Simulation summary

r2SCAN+rVV10, harmonic predicts that silver scandium sulfide (AgScS2) (space group R3m, No. 160) (element: Ag) has a 1D u_rms(Ag) at 298 K (r2SCAN+rVV10) of 0.259 Å.